Simulation summary

amorphous In-Ga-Zn oxide (In:Ga:Zn = 1:1:2), O atom (bonded to 1 In, 1 Ga and 2 Zn at 1.88 to 2.28 Å), defect-free, quenched sample 2 by LAK on r2SCAN geometries (remark: such values missed their lab check; a learned potential made the glass) => ¹⁷O NMR quadrupolar coupling parameter C_Q -3.48 MHz
amorphous In-Ga-Zn oxide (In:Ga:Zn = 2:1:3), O atom (bonded to 2 In, 1 Ga and 1 Zn; 3.30 Å from the defect) at an O vacancy (charge 0; the missing O was bonded to 2 In, 1 Ga and 1 Zn; nearest metals In at 1.9 Å, In at 2.2 Å, Ga at 2.4 Å, Zn at 3.0 Å and Zn at 3.4 Å) by r²SCAN (remark: such values missed their lab check; a learned potential made the glass; includes a lasting rearrangement of the glass) => ¹⁷O NMR quadrupolar coupling parameter C_Q 1.04 MHz, electric field gradient asymmetry parameter 0.82
amorphous oxide with a metal composition of In:Ga:Zn = 3:1:1, O atom (bonded to 2 In and 2 Zn; to 1 In and 2 Zn without the defect; 3.28 Å from the defect) at an O vacancy (charge +2; the missing O was bonded to 4 In; nearest metals In at 2.3 Å, In at 2.4 Å, In at 2.5 Å, In at 2.6 Å and In at 3.6 Å) by HSE06 on r2SCAN geometries (remark: such values missed their lab check; a learned potential made the glass; the sign means little, as η is near 1) => ¹⁷O NMR quadrupolar coupling parameter C_Q 3.12 MHz
amorphous oxide with a metal composition of In:Ga:Zn = 1:3:2, O atom (bonded to 2 Ga and 1 Zn; 3.62 Å from the defect) (the lower in coupling of 2 such) at interstitial H (charge -1; as a hydroxyl; nearest metals Ga at 2.4 Å, Zn at 2.6 Å, In at 2.9 Å, Zn at 3.0 Å and Zn at 3.0 Å) by HSE06 on r2SCAN geometries (remark: such values missed their lab check; a learned potential made the glass; metals trap two of the electrons, and in HSE06 such forms are almost never as stable as charge +1; includes a lasting rearrangement of the glass) => ¹⁷O NMR quadrupolar coupling parameter C_Q 4.54 MHz
amorphous oxide with a metal composition of In:Ga:Zn = 2:3:1, O atom (bonded to 4 In at 2.13 to 2.28 Å), defect-free, quenched sample 2 by r²SCAN (remark: such values missed their lab check; a learned potential made the glass) => ¹⁷O NMR quadrupolar coupling parameter C_Q 4.12 MHz, electric field gradient asymmetry parameter 0.17
non-crystalline Ga-Zn oxide of metal composition Ga:Zn = 5:1, O atom (bonded to 3 Ga; 3.59 Å from the defect) at an O vacancy (charge 0; the missing O was bonded to 3 Ga; nearest metals Ga at 1.4 Å, Ga at 1.5 Å, Ga at 2.1 Å, Ga at 3.2 Å and Ga at 3.3 Å) by HSE06 on r2SCAN geometries (remark: such values missed their lab check; a learned potential made the glass) => ¹⁷O NMR quadrupolar coupling parameter C_Q 6.43 MHz
non-crystalline In-Ga oxide of metal composition In:Ga = 3:1, O atom (bonded to 4 In; 3.40 Å from the defect) at an O vacancy holding one H (charge -1; as H on metal; the missing O was bonded to 3 In and 1 Ga; nearest metals Ga at 1.6 Å, In at 2.3 Å, In at 2.6 Å, In at 3.0 Å and In at 3.6 Å) by LAK on r2SCAN geometries (remark: such values missed their lab check; a learned potential made the glass; it may ionize in a larger cell; metals trap two of the electrons, and in HSE06 such forms are almost never as stable as charge +1) => ¹⁷O NMR quadrupolar coupling parameter C_Q -2.80 MHz
amorphous In-Ga-Zn oxide (In:Ga:Zn = 4:1:1), O atom (bonded to 3 In and 1 Zn at 2.04 to 2.19 Å), defect-free, quenched sample 1 by LAK on r2SCAN geometries (remark: such values missed their lab check; a learned potential made the glass) => ¹⁷O NMR quadrupolar coupling parameter C_Q -2.01 MHz
non-crystalline Ga-Zn oxide of metal composition Ga:Zn = 1:2, O atom (bonded to 1 Ga and 2 Zn; 3.10 Å from the defect) at interstitial H (charge -1; as a hydroxyl; nearest metals Ga at 2.4 Å, Zn at 2.5 Å, Zn at 2.5 Å, Zn at 2.6 Å and Zn at 3.0 Å) by HSE06 on r2SCAN geometries (remark: such values missed their lab check; a learned potential made the glass; it may ionize in a larger cell; metals trap two of the electrons, and in HSE06 such forms are almost never as stable as charge +1) => ¹⁷O NMR quadrupolar coupling parameter C_Q 5.60 MHz
amorphous oxide with a metal composition of In:Ga:Zn = 5:1:6, O atom (bonded to 1 In, 1 Ga and 1 Zn; 2.92 Å from the defect) at an O vacancy holding one H (charge +1; as H on metal; the missing O was bonded to 2 In and 2 Zn; nearest metals Zn at 2.2 Å, In at 2.2 Å, Zn at 2.6 Å, Zn at 2.6 Å and In at 2.7 Å) by HSE06 on r2SCAN geometries (remark: such values missed their lab check; a learned potential made the glass) => ¹⁷O NMR quadrupolar coupling parameter C_Q 5.22 MHz
InGaZnO<sub>4</sub> quenched into the amorphous state at 3 K ps⁻¹, O atom (bonded to 1 Ga and 2 Zn; 2.90 Å from the defect) at interstitial H (charge -1; as a hydroxyl; nearest metals Ga at 2.4 Å, Zn at 2.5 Å, Zn at 2.9 Å, Zn at 2.9 Å and Ga at 3.1 Å) by HSE06 on r2SCAN geometries (remark: such values missed their lab check; a learned potential made the glass; metals trap two of the electrons, and in HSE06 such forms are almost never as stable as charge +1) => ¹⁷O NMR quadrupolar coupling parameter C_Q 5.32 MHz
amorphous oxide with a metal composition of In:Ga:Zn = 5:1:3, O atom (bonded to 3 In and 1 Zn; 2.96 Å from the defect) at interstitial H (charge -1; as a hydroxyl; nearest metals Zn at 2.4 Å, In at 2.5 Å, In at 2.6 Å, In at 2.9 Å and In at 3.1 Å) by HSE06 on r2SCAN geometries (remark: such values missed their lab check; a learned potential made the glass; it may ionize in a larger cell; metals trap two of the electrons, and in HSE06 such forms are almost never as stable as charge +1; includes a lasting rearrangement of the glass) => ¹⁷O NMR quadrupolar coupling parameter C_Q -1.81 MHz